Relaxed structures from a DFT study of an O vacancy near the interface of amorphous SiO2 on β-Ga2O3(010)

They can include metastable forms and reference structures, such as a clean host or a free molecule. Learned potentials proposed many of the starting structures, and made any amorphous part.

A periodic cell (Ga64O175Si40, charge +1, net moment 1 μB), relaxed in HSE06:
279
Lattice="12.2476 0 0 -2.7362 11.2917 0 0 0 24.9266" pbc="T T T"
O 1.21 3.088 0.17
O 8.757 5.144 0.347
O 9.946 2.751 0.441
Ga 6.732 5.115 0.508
Ga 9.767 6.754 0.488
O 7.62 10.513 0.535
Ga 0.221 4.556 0.567
Ga 4.12 0.905 0.651
O 6.118 1.375 0.832
O 5.256 4.198 0.759
O 4.601 7.048 0.781
O 8.397 8.088 0.785
O 4.009 9.629 0.814
O 1.125 6.11 0.901
O 2.227 0.664 1.01
O 0.516 8.796 0.978
Ga 5.586 10.409 0.996
Ga -2.144 11.211 0.998
Ga 2.882 6.432 1.206
O -1.514 6.837 2.062
O -0.733 4.165 2.162
Ga 0.401 7.47 2.213
Ga 2.918 9.562 2.227
O -2.24 9.808 2.205
O 0.001 1.186 2.295
Ga 4.453 3.855 2.276
O 6.931 5.922 2.261
O 1.794 10.97 2.329
Ga 7.095 1.562 2.413
Ga 1.865 1.821 2.402
O 3.771 2.15 2.36
O 7.841 3.247 2.382
Ga 9.751 3.426 2.377
Ga 5.662 7.232 2.386
O 6.335 8.956 2.379
O 8.353 0.214 2.524
O 3.171 5.169 2.504
O 2.436 7.738 2.499
Ga 8.265 9.095 2.492
Ga 0.257 4.352 3.723
Ga 7.246 4.611 3.725
O 9.244 4.841 3.742
Ga 9.877 6.588 3.708
Ga -1.086 9.97 3.713
Ga 4.291 0.718 3.819
Ga 11.226 0.901 3.762
O 10.027 2.279 3.816
O 1.506 3.013 3.794
O 0.862 6.093 3.835
O 0.034 8.537 3.79
O 2.271 0.443 3.879
O 6.108 1.342 3.934
O 5.428 4.023 3.854
O 4.735 6.961 3.922
O 8.606 7.907 3.866
O 3.943 9.668 3.854
Ga 5.771 10.223 3.946
O 7.822 10.452 3.882
Ga 2.872 6.384 3.99
O -0.047 1.095 5.325
Ga 1.738 1.771 5.267
O 3.737 2.071 5.323
Ga 9.72 3.44 5.341
O -0.698 4.058 5.272
O 7.013 5.71 5.332
O -1.454 6.742 5.302
Ga 0.37 7.377 5.34
O -2.043 9.734 5.314
O 7.761 3.186 5.361
Ga 4.418 3.83 5.376
O 3.147 5.146 5.429
Ga 5.784 7.069 5.431
O 2.343 7.663 5.411
O 6.35 8.854 5.392
Ga 8.361 9.119 5.387
Ga 2.948 9.44 5.371
O 1.735 10.822 5.389
O 8.325 0.066 5.472
Ga 7.131 1.449 5.45
Ga 4.222 0.867 6.761
O 9.992 2.189 6.802
O 1.531 2.864 6.799
Ga 0.316 4.239 6.787
Ga 7.229 4.483 6.833
O 9.226 4.714 6.816
Ga 9.779 6.492 6.822
O 8.593 7.894 6.836
O 2.355 0.325 6.934
Ga 11.229 0.853 6.858
O 5.387 3.896 6.939
O 0.9 5.987 6.883
O 0.14 8.479 6.923
O 3.935 9.556 6.932
Ga -1.045 9.866 6.858
Ga 5.801 10.12 6.922
O 7.842 10.401 6.9
O 6.068 1.153 6.951
Ga 2.922 6.259 6.971
O 4.789 6.843 6.958
Ga 1.84 1.682 8.262
O 7.719 3.027 8.331
Ga 9.739 3.297 8.303
O -0.67 3.927 8.296
Ga 8.346 9.065 8.342
O 8.271 0.021 8.449
O 0.037 0.963 8.377
O 3.785 1.944 8.378
O 3.156 5.032 8.446
O 7.1 5.649 8.371
O -1.495 6.613 8.388
Ga 0.358 7.193 8.416
O 2.36 7.519 8.426
O 6.324 8.799 8.401
O -2.039 9.627 8.402
Ga 6.996 1.331 8.524
Ga 5.827 6.978 8.497
Ga 2.902 9.31 8.451
Ga 4.451 3.728 8.575
O 9.316 4.521 9.733
O 8.518 7.773 9.749
O 10.117 2.059 9.808
O 1.466 2.732 9.795
Ga 0.278 4.139 9.826
Ga 7.362 4.323 9.847
Ga 11.284 0.702 9.904
O 0.901 5.848 9.922
Ga 9.697 6.345 9.87
Ga 5.798 10.098 9.858
O 7.823 10.327 9.868
O 2.439 0.094 10.025
O 5.525 4.058 10.044
Ga 2.899 6.231 9.956
O 4.792 6.833 9.993
O -0.031 8.185 10.011
O 3.924 9.568 9.973
Ga -1.06 9.654 9.953
O 5.944 1.077 10.07
Ga 4.23 0.537 10.531
O 7.862 3.033 11.183
Ga 1.718 1.675 11.279
Ga 9.728 3.141 11.278
O 3.494 5.002 11.325
O 2.386 7.498 11.322
Ga 8.135 8.71 11.296
O -0.662 3.791 11.405
Ga 5.316 5.681 11.351
O 7.246 5.655 11.381
O 9.923 9.541 11.384
O 8.149 0.079 11.498
O 6.313 9.13 11.496
O 0.094 0.769 11.563
Ga 7.011 1.519 11.595
O 3.527 1.882 11.589
Ga 0.584 7.121 11.618
Ga 3.118 9.109 11.584
O 9.854 6.135 11.672
O 1.662 10.382 11.86
Ga 3.371 3.556 12.32
Si 8.424 6.196 12.463
Si -2.238 10.723 12.49
O 1.572 3.169 12.565
Si 5.574 10.132 12.582
O -0.009 8.485 12.687
Si 0.228 4.137 12.778
O 0.548 5.676 12.761
O 8.133 7.725 12.815
O 9.813 2.27 12.873
O -0.703 11.024 12.896
O 5.879 1.552 12.976
O 4.169 9.508 12.985
Si 0.54 9.92 13.03
O 5.097 6.213 13.105
O 9.031 10.404 13.681
O 4.57 3.744 13.786
O 8.535 5.256 13.764
O 6.443 10.617 13.821
O -0.454 3.488 14.075
Si 5.718 2.529 14.208
Si 10.498 2.529 14.294
Si 4.565 5.405 14.35
O 7.059 3.294 14.543
O 1.072 9.971 14.538
Si 7.798 10.849 14.657
O 3.013 5.554 14.806
O 10.823 1.1 14.996
Si 8.284 4.243 14.988
O 9.547 3.327 15.312
O 5.104 1.776 15.463
O 5.549 5.484 15.587
O 1.295 7.491 15.616
Si 1.257 9.102 15.895
O 7.701 9.919 15.949
Si 2.336 6.325 16.085
O 7.949 4.986 16.367
O 7.099 7.414 16.461
O 2.67 9.546 16.523
O 5.188 9.21 16.557
Si 6.663 5.895 16.685
O 3.597 7.095 16.753
Si 6.752 8.937 16.813
Si 4.656 1.992 16.991
O 0.133 9.48 16.986
O 3.131 1.482 17.067
O 1.646 5.254 17.107
Si 3.826 8.645 17.184
O 4.752 3.555 17.407
O 5.599 1.16 18.001
O 6.141 5.586 18.184
O 0.827 1.87 18.308
O 10.548 2.112 18.378
O 6.945 9.138 18.379
Si 2.347 1.391 18.477
O 7.998 1.992 18.525
O 8.813 10.949 18.488
Si 1.11 5.465 18.649
Si -0.022 9.677 18.591
Si 5.303 4.322 18.743
O -0.498 5.377 18.739
O 3.716 8.63 18.801
Si 11.756 1.204 18.925
O 1.614 6.96 18.946
O -1.179 8.662 19.034
O -0.447 11.17 18.979
Si 6.546 1.728 19.189
Si 9.29 2.66 19.22
O 9.423 4.263 19.32
O 1.332 9.437 19.436
Si 7.853 9.977 19.379
O 3.123 2.334 19.522
O 6.104 3.231 19.625
Si 2.367 8.212 19.607
O 4.121 4.8 19.721
O 1.632 4.446 19.801
Si 10.581 5.254 19.854
O 9.849 6.652 20.112
Si 10.123 8.218 20.245
O 8.706 8.946 20.246
Si 3.01 3.754 20.299
O 6.477 0.713 20.428
O 6.939 10.842 20.383
O 11.689 1.176 20.56
O 9.296 2.123 20.748
O 2.657 7.825 21.129
Si 10.201 0.861 21.201
O -0.977 4.832 21.274
O -1.434 8.62 21.646
Si 5.761 0.384 21.846
O 4.252 0.945 21.829
O 3.229 3.412 21.864
O 3.219 10.107 22.162
Si 2.859 8.582 22.534
O 10.091 0.614 22.743
Si 11.127 4.22 22.742
Si 3.446 2.021 22.76
O -0.232 2.879 22.86
O 9.545 3.85 22.944
O 6.553 1.211 22.982
O 1.927 1.46 22.979
O 4.086 7.747 23.236
Si -1.881 8.729 23.176
O 1.527 8.429 23.439
O 8.827 9.321 23.37
O 10.332 7.284 23.835
Si 0.777 2.109 23.862
O -0.859 9.713 23.947
O 6.383 6.28 24.038
O -0.814 5.037 24.102
O 4.085 2.217 24.2
Si 5.303 7.439 24.217
O 6.23 8.815 24.292
Si 7.026 1.594 24.427
O 7.508 3.169 24.388
Si 9.02 3.751 24.438
O -0.139 0.878 24.509
Ga 10.213 0.974 24.471
Si 0.707 9.438 24.457
O 1.548 10.774 24.451
Si 7.803 9.117 24.572
O 8.351 0.686 24.797

A periodic cell (Ga64O175Si40), relaxed in HSE06:
279
Lattice="12.2476 0 0 -2.7362 11.2917 0 0 0 24.9266" pbc="T T T"
O 1.228 3.11 0.124
O 8.753 5.137 0.34
O 9.948 2.734 0.45
Ga 6.74 5.121 0.524
Ga 9.795 6.731 0.458
O 7.648 10.505 0.523
Ga 0.225 4.538 0.591
Ga 4.115 0.918 0.683
O 6.13 1.354 0.835
O 5.277 4.185 0.773
O 4.613 7.041 0.786
O 8.424 8.071 0.764
O 4.007 9.617 0.789
O 1.138 6.094 0.893
O 2.218 0.657 1.018
O 0.507 8.782 0.973
Ga 5.592 10.383 0.988
Ga -2.16 11.23 1.016
Ga 2.896 6.415 1.219
O -1.5 6.799 2.039
O -0.715 4.126 2.183
Ga 0.42 7.444 2.204
Ga 2.917 9.552 2.208
O -2.23 9.795 2.19
O 0.014 1.183 2.323
O 3.786 2.131 2.323
Ga 4.476 3.826 2.293
O 6.94 5.907 2.278
Ga 7.104 1.534 2.42
O 7.857 3.217 2.395
Ga 9.766 3.389 2.407
Ga 5.673 7.222 2.402
O 6.364 8.94 2.351
O 1.805 10.962 2.37
O 8.381 0.201 2.5
Ga 1.907 1.759 2.476
O 3.184 5.138 2.499
O 2.437 7.722 2.496
Ga 8.287 9.075 2.483
Ga 7.25 4.574 3.749
O 9.256 4.808 3.749
Ga 9.893 6.554 3.693
Ga -1.072 9.923 3.704
Ga 11.28 0.887 3.815
O 10.054 2.25 3.848
O 1.527 2.965 3.841
Ga 0.278 4.291 3.752
O 0.881 6.038 3.837
O 8.63 7.882 3.848
O 0.023 8.474 3.779
O 4.009 9.62 3.794
O 2.285 0.377 3.89
Ga 4.318 0.672 3.916
O 6.134 1.297 3.939
O 5.436 3.991 3.878
O 4.74 6.928 3.928
Ga 5.811 10.228 3.934
O 7.846 10.44 3.879
Ga 2.886 6.295 4.008
Ga 1.856 1.719 5.346
O 3.752 1.996 5.261
O -0.674 4.017 5.307
O 7.031 5.683 5.345
O -1.449 6.696 5.292
Ga 0.377 7.322 5.336
Ga 3.049 9.321 5.309
O -2.041 9.704 5.302
O 0.018 1.075 5.371
O 7.762 3.157 5.382
Ga 9.73 3.414 5.368
Ga 4.41 3.713 5.406
Ga 5.799 7.037 5.433
O 2.364 7.589 5.399
O 6.38 8.823 5.364
Ga 8.37 9.087 5.378
O 1.782 10.654 5.356
O 8.334 0.058 5.46
Ga 7.103 1.422 5.478
O 3.172 5.084 5.454
O 10.006 2.169 6.824
Ga 0.365 4.19 6.812
O 9.233 4.694 6.826
Ga 9.794 6.469 6.822
O 8.609 7.873 6.832
Ga 11.25 0.838 6.878
O 1.597 2.822 6.874
Ga 7.218 4.456 6.854
O 0.915 5.955 6.887
O 0.113 8.435 6.894
O 4.005 9.48 6.876
Ga -1.066 9.83 6.857
Ga 5.814 10.104 6.903
O 7.854 10.385 6.888
O 2.433 0.262 6.989
O 6.03 1.136 6.965
O 5.371 3.867 6.981
Ga 2.932 6.249 6.975
O 4.803 6.81 6.952
Ga 4.393 0.108 7.099
Ga 1.872 1.624 8.339
O 7.73 3.038 8.336
Ga 9.752 3.304 8.312
O -0.657 3.925 8.308
Ga 8.343 9.055 8.334
Ga 2.795 9.449 8.346
O 8.288 0.02 8.421
O 0.041 0.942 8.4
O 7.095 5.645 8.378
O -1.485 6.607 8.389
Ga 0.371 7.197 8.415
O 2.347 7.579 8.404
O 6.336 8.791 8.39
O -2.048 9.611 8.403
Ga 7.016 1.338 8.502
O 3.161 5.06 8.475
Ga 5.821 6.978 8.494
Ga 4.442 3.738 8.62
O 3.786 1.939 8.677
O 9.32 4.537 9.742
O 8.514 7.772 9.744
O 10.116 2.07 9.818
O 1.418 2.725 9.848
Ga 0.282 4.16 9.843
Ga 5.744 10.08 9.823
Ga 11.272 0.702 9.92
Ga 7.364 4.341 9.863
O 0.897 5.875 9.93
Ga 9.709 6.361 9.875
O 3.863 9.608 9.886
O 7.811 10.323 9.875
O 2.358 0.15 10.015
Ga 2.899 6.309 9.951
O 4.798 6.865 9.997
O -0.041 8.213 10
Ga -1.068 9.684 9.959
O 5.993 1.119 10.06
O 5.525 4.093 10.086
Ga 4.171 0.832 10.278
O 7.863 3.061 11.201
Ga 1.685 1.681 11.345
Ga 9.726 3.162 11.277
O 3.476 5.062 11.338
O 2.376 7.558 11.316
Ga 8.104 8.744 11.263
O -0.682 3.834 11.422
Ga 5.311 5.711 11.356
O 7.248 5.685 11.392
O 9.908 9.562 11.386
O 8.155 0.095 11.473
O 6.264 9.119 11.462
Ga 3.044 9.222 11.508
O 0.043 0.787 11.601
Ga 7.015 1.532 11.591
O 3.503 1.916 11.631
Ga 0.582 7.166 11.621
O 9.855 6.171 11.68
O 1.614 10.453 11.797
Ga 3.337 3.605 12.309
Si 8.422 6.242 12.462
Si 5.543 10.137 12.546
Si -2.26 10.733 12.5
O 1.546 3.208 12.604
O -0.024 8.539 12.675
Si 0.203 4.181 12.795
O 0.53 5.72 12.774
O 8.121 7.774 12.798
O 9.792 2.292 12.876
O 4.12 9.553 12.928
O -0.729 11.072 12.888
O 5.895 1.582 12.982
Si 0.545 9.983 12.976
O 5.111 6.23 13.12
O 9.03 10.411 13.71
O 4.545 3.768 13.79
O 8.541 5.32 13.78
O 6.431 10.598 13.788
O -0.49 3.527 14.089
Si 5.709 2.567 14.196
Si 10.47 2.554 14.295
Si 4.552 5.423 14.35
O 7.032 3.365 14.531
O 1.06 10.015 14.505
Si 7.77 10.861 14.641
O 2.996 5.583 14.799
O 10.779 1.115 14.99
Si 8.27 4.29 14.983
O 9.515 3.349 15.314
O 5.118 1.81 15.463
O 5.512 5.506 15.61
O 1.275 7.524 15.593
Si 1.235 9.14 15.853
O 7.664 9.946 15.946
Si 2.31 6.356 16.067
O 7.931 5.02 16.371
O 7.066 7.439 16.47
O 5.155 9.239 16.546
O 2.641 9.579 16.508
Si 6.638 5.918 16.691
O 3.564 7.126 16.751
Si 6.718 8.966 16.806
Si 4.66 2.01 16.985
O 0.113 9.503 16.958
O 3.136 1.492 17.058
O 1.619 5.286 17.095
Si 3.792 8.676 17.172
O 4.742 3.569 17.418
O 5.6 1.177 17.999
O 6.129 5.604 18.196
O 0.823 1.88 18.287
O 10.547 2.135 18.374
O 6.907 9.174 18.374
Si 2.344 1.399 18.462
O 7.998 2.005 18.532
O 8.799 10.965 18.472
Si 1.102 5.476 18.646
Si -0.04 9.685 18.563
Si 5.297 4.336 18.751
O -0.505 5.389 18.754
O 3.693 8.662 18.79
Si 11.753 1.218 18.911
O 1.612 6.963 18.962
O -1.199 8.669 19.003
O -0.463 11.177 18.96
Si 6.544 1.742 19.191
Si 9.29 2.674 19.224
O 9.419 4.276 19.332
O 1.306 9.441 19.42
Si 7.838 9.997 19.364
O 3.116 2.335 19.515
O 6.104 3.244 19.628
Si 2.354 8.229 19.606
O 4.113 4.804 19.731
O 1.627 4.443 19.785
Si 10.574 5.27 19.869
O 9.835 6.666 20.105
Si 10.112 8.233 20.225
O 8.692 8.956 20.218
Si 3.002 3.752 20.298
O 6.474 0.722 20.426
O 6.939 10.86 20.381
O 11.697 1.185 20.545
O 9.306 2.135 20.75
O 2.66 7.851 21.126
Si 10.213 0.874 21.2
O -0.993 4.864 21.297
O -1.438 8.639 21.619
Si 5.762 0.392 21.848
O 4.249 0.941 21.825
O 3.221 3.406 21.86
O 3.235 10.118 22.168
Si 2.874 8.593 22.54
O 10.114 0.621 22.739
Si 3.441 2.014 22.762
O -0.23 2.892 22.84
Si 11.117 4.226 22.759
O 6.551 1.223 22.978
O 1.919 1.453 22.963
O 9.54 3.838 22.951
O 4.102 7.749 23.23
Si -1.87 8.73 23.157
O 1.545 8.44 23.444
O 8.836 9.316 23.353
Si 0.777 2.118 23.848
O 10.345 7.278 23.8
O -0.841 9.708 23.92
O 6.385 6.275 24.041
O -0.844 5.021 24.14
O 4.083 2.209 24.196
Si 5.311 7.438 24.225
O 6.246 8.812 24.292
Si 7.032 1.576 24.431
O 7.516 3.148 24.396
O -0.138 0.897 24.513
Ga 10.215 0.965 24.475
Si 9.021 3.735 24.451
Si 0.713 9.442 24.464
O 1.55 10.78 24.478
Si 7.824 9.108 24.566
O 8.355 0.655 24.774

A periodic cell (Ga64O175Si40), relaxed in HSE06:
279
Lattice="12.2476 0 0 -2.7362 11.2917 0 0 0 24.9266" pbc="T T T"
O 1.207 3.102 0.131
O 9.941 2.748 0.436
O 8.756 5.143 0.354
Ga 6.726 5.104 0.533
Ga 9.758 6.76 0.507
O 7.608 10.514 0.528
Ga 0.221 4.557 0.566
Ga 4.11 0.903 0.67
O 6.111 1.372 0.828
O 5.251 4.183 0.783
O 4.598 7.045 0.786
O 8.391 8.091 0.793
O 4.001 9.63 0.831
O 1.125 6.109 0.901
O 2.215 0.676 1.023
O 0.481 8.783 0.971
Ga 5.58 10.408 1.006
Ga -2.161 11.235 1.018
Ga 2.879 6.433 1.224
O -1.52 6.836 2.073
O -0.724 4.16 2.165
Ga 0.4 7.469 2.225
O -2.249 9.817 2.204
O -0.003 1.201 2.314
Ga 4.448 3.855 2.307
O 6.925 5.916 2.275
Ga 2.923 9.567 2.259
O 1.787 10.97 2.344
Ga 7.093 1.568 2.406
O 3.773 2.145 2.374
O 7.839 3.254 2.378
Ga 9.751 3.438 2.39
Ga 5.663 7.233 2.395
O 6.329 8.96 2.374
O 8.348 0.218 2.524
Ga 1.875 1.8 2.454
O 3.163 5.168 2.518
O 2.429 7.744 2.503
Ga 8.257 9.105 2.504
Ga 0.268 4.347 3.734
O 9.244 4.849 3.74
Ga 9.869 6.598 3.722
Ga -1.093 9.966 3.719
Ga 4.298 0.716 3.848
Ga 11.222 0.912 3.783
O 10.024 2.293 3.826
O 1.516 3.007 3.828
Ga 7.24 4.599 3.759
O 0.861 6.095 3.835
O 0.027 8.536 3.792
O 2.269 0.436 3.893
O 6.111 1.349 3.925
O 5.413 4.024 3.884
O 4.729 6.963 3.922
O 8.593 7.914 3.87
O 3.939 9.672 3.88
O 7.811 10.464 3.877
Ga 2.869 6.38 4.013
Ga 5.764 10.232 3.96
O -0.056 1.105 5.343
Ga 1.75 1.751 5.318
O 7.76 3.212 5.345
O -0.687 4.069 5.284
O 7.006 5.718 5.343
O -1.458 6.753 5.306
O -2.059 9.739 5.306
Ga 7.138 1.47 5.438
O 3.748 2.054 5.358
Ga 9.726 3.466 5.355
Ga 4.397 3.827 5.414
Ga 5.777 7.073 5.435
Ga 0.366 7.383 5.358
O 2.342 7.672 5.415
O 6.329 8.862 5.386
Ga 8.342 9.129 5.4
Ga 2.964 9.443 5.424
O 1.736 10.816 5.395
O 8.321 0.078 5.475
O 3.145 5.164 5.459
Ga 4.247 0.807 6.806
O 9.979 2.215 6.807
O 1.545 2.873 6.826
Ga 0.337 4.256 6.801
O 9.231 4.741 6.81
Ga 9.783 6.516 6.836
O 8.575 7.897 6.835
O 2.327 0.345 6.909
Ga 11.188 0.856 6.862
O 6.088 1.206 6.935
Ga 7.229 4.502 6.861
O 0.899 6.013 6.884
O 0.121 8.496 6.916
Ga -1.066 9.876 6.857
Ga 5.751 10.117 6.94
O 7.826 10.401 6.881
O 5.377 3.911 6.968
Ga 2.911 6.333 7
O 4.781 6.873 6.956
O 3.884 9.606 7.002
Ga 1.79 1.653 8.282
O 7.749 3.085 8.314
Ga 9.758 3.334 8.317
O -0.655 3.946 8.305
Ga 8.322 9.077 8.346
O 8.319 0.048 8.434
O -0.012 0.971 8.374
O 3.794 1.916 8.428
O 7.086 5.677 8.381
O -1.484 6.63 8.389
Ga 0.374 7.229 8.443
O 2.328 7.619 8.443
O 6.324 8.814 8.397
O -2.068 9.621 8.385
Ga 7.065 1.374 8.487
O 3.159 5.078 8.456
Ga 5.809 7.007 8.502
Ga 2.705 9.573 8.539
Ga 4.443 3.759 8.604
O 9.33 4.559 9.741
O 10.111 2.091 9.818
O 1.47 2.727 9.792
Ga 0.309 4.146 9.836
O 8.526 7.788 9.758
O 2.305 0.117 9.939
Ga 11.266 0.721 9.927
Ga 7.371 4.357 9.868
O 0.904 5.866 9.93
Ga 9.73 6.381 9.892
Ga 5.764 10.115 9.861
O 7.81 10.341 9.869
Ga 4.245 0.516 10.018
O 6.028 1.18 10.001
Ga 2.895 6.301 9.961
O 4.79 6.867 9.999
O -0.092 8.175 10.045
O 3.935 9.58 9.978
Ga -1.105 9.652 9.951
O 5.529 4.085 10.06
Ga 1.792 1.592 11.241
O 7.876 3.077 11.207
Ga 9.745 3.179 11.293
O 3.497 5.025 11.323
O 2.384 7.521 11.346
Ga 8.116 8.734 11.296
O 3.625 1.819 11.373
O -0.62 3.78 11.415
Ga 5.304 5.726 11.36
O 7.236 5.694 11.384
O 9.894 9.557 11.398
O 8.159 0.112 11.494
O 6.304 9.148 11.503
O 0.083 0.792 11.569
Ga 6.997 1.546 11.557
Ga 3.087 9.169 11.579
O 9.851 6.135 11.695
Ga 0.594 7.116 11.662
O 1.626 10.349 11.83
Ga 3.482 3.465 12.152
O 1.671 3.115 12.521
Si 8.413 6.222 12.469
Si -2.25 10.749 12.491
Si 5.561 10.162 12.577
O -0.045 8.465 12.724
Si 0.327 4.082 12.766
O 0.61 5.632 12.768
O 8.134 7.751 12.821
O 9.832 2.312 12.891
O -0.703 11.039 12.855
O 5.92 1.548 12.981
O 4.161 9.541 12.986
Si 0.541 9.914 12.989
O 5.088 6.246 13.116
O 4.614 3.737 13.71
O 9.043 10.445 13.709
O 8.489 5.283 13.773
O 6.442 10.637 13.815
O -0.35 3.42 14.068
Si 5.748 2.534 14.194
Si 10.54 2.554 14.3
Si 4.553 5.375 14.314
O 1.038 9.97 14.525
O 7.103 3.257 14.59
Si 7.787 10.87 14.66
O 3.011 5.518 14.805
O 10.788 1.12 15.03
Si 8.302 4.256 14.992
O 9.624 3.417 15.302
O 5.087 1.804 15.445
O 5.535 5.428 15.565
O 1.293 7.477 15.597
Si 1.236 9.092 15.863
O 7.682 9.922 15.945
Si 2.336 6.312 16.063
O 7.945 4.995 16.373
O 7.04 7.409 16.419
O 2.643 9.539 16.513
O 5.166 9.235 16.563
Si 6.634 5.882 16.656
O 3.594 7.093 16.734
Si 6.729 8.935 16.791
Si 4.644 1.993 16.971
O 0.116 9.447 16.975
O 3.125 1.465 17.06
O 1.646 5.253 17.103
Si 3.805 8.644 17.168
O 4.716 3.55 17.412
O 5.595 1.164 17.981
O 6.114 5.586 18.163
O 0.823 1.851 18.308
O 10.546 2.09 18.38
O 6.947 9.106 18.362
Si 2.345 1.371 18.469
O 7.997 1.969 18.528
O 8.809 10.925 18.479
Si 1.107 5.451 18.642
Si -0.033 9.654 18.575
Si 5.289 4.32 18.732
O -0.502 5.362 18.734
O 3.701 8.621 18.788
Si 11.754 1.178 18.921
O 1.609 6.939 18.967
O -1.191 8.644 19.032
O -0.455 11.149 18.965
Si 6.536 1.724 19.175
Si 9.288 2.637 19.221
O 9.421 4.239 19.317
O 1.317 9.42 19.428
Si 7.844 9.954 19.363
O 3.118 2.311 19.521
O 6.107 3.232 19.605
Si 2.36 8.203 19.604
O 4.114 4.785 19.728
O 1.625 4.42 19.788
Si 10.575 5.238 19.845
O 9.833 6.631 20.095
Si 10.11 8.197 20.24
O 8.694 8.929 20.242
Si 3.003 3.733 20.294
O 6.454 0.713 20.419
O 6.93 10.822 20.367
O 11.688 1.142 20.556
O 9.3 2.102 20.75
O 2.663 7.835 21.129
Si 10.198 0.832 21.197
O -0.986 4.823 21.267
O -1.45 8.584 21.645
Si 5.754 0.384 21.846
O 4.24 0.929 21.835
O 3.219 3.395 21.86
O 3.229 10.111 22.173
Si 2.867 8.584 22.539
O 10.087 0.578 22.738
Si 11.117 4.21 22.737
Si 3.433 2.006 22.764
O -0.26 2.856 22.841
O 9.531 3.855 22.944
O 6.545 1.225 22.973
O 1.911 1.448 22.971
O 4.092 7.74 23.235
Si -1.882 8.716 23.177
O 1.538 8.429 23.445
O 8.827 9.311 23.374
Si 0.762 2.108 23.85
O 10.332 7.279 23.853
O -0.849 9.709 23.915
O -0.807 5.027 24.089
O 6.376 6.261 24.051
O 4.072 2.206 24.201
Si 5.302 7.427 24.224
O 6.231 8.802 24.288
Si 7.017 1.594 24.424
O 7.501 3.169 24.391
Si 9.014 3.751 24.443
O -0.15 0.882 24.513
Ga 10.201 0.971 24.464
Si 0.702 9.432 24.461
O 1.54 10.771 24.467
Si 7.8 9.115 24.575
O 8.339 0.681 24.788
